Calculated properties

According to r2SCAN+rVV10, ZnGe₂P₂ [No. 81] has a crystal density of 4.46 g cm⁻³, an E_compound − E_competing phases of 7 meV per atom and an E_coh per atom of 3.60 eV atom⁻¹.
According to r²SCAN, Y₃AlN₄ [No. 114] has a crystal density of 5.08 g cm⁻³, an E_compound − E_competing phases of 322 meV per atom and an E_coh per atom of 5.94 eV atom⁻¹.
At the r2SCAN+rVV10 level, Zn₂HfGeO₆ [No. 146] shows a crystal density of 7.62 g cm⁻³, an E_compound − E_competing phases of 81 meV per atom and an E_coh per atom of 5.47 eV atom⁻¹.
At the r²SCAN level, LaTa₂NbN₆ [No. 62] shows a crystal density of 8.70 g cm⁻³, an E_compound − E_competing phases of 21 meV per atom and an E_coh per atom of 6.83 eV atom⁻¹.
At the r2SCAN+U+rVV10 level, Bi₂NiHfO₆ [No. 11] shows a crystal density of 9.84 g cm⁻³ and an E_compound − E_competing phases of 41 meV per atom.
According to r2SCAN+rVV10, NbVS₃ [No. 11] has a crystal density of 4.56 g cm⁻³, an E_compound − E_competing phases of 108 meV per atom, an E_coh per atom of 5.45 eV atom⁻¹ and a DOS at E_F of 0.29 per eV per atom.
At the r2SCAN+rVV10 level, Bi₂GaSnTe₆ [No. 8] shows a crystal density of 6.71 g cm⁻³, an E_compound − E_competing phases of 81 meV per atom, an E_coh per atom of 2.88 eV atom⁻¹ and a DOS at E_F of 0.36 per eV per atom.
At the r2SCAN+rVV10 level, MnRh₃Sb₄ [No. 12] shows a crystal density of 9.07 g cm⁻³, an E_compound − E_competing phases of 59 meV per atom, an E_coh per atom of 4.47 eV atom⁻¹ and a DOS at E_F of 0.43 per eV per atom.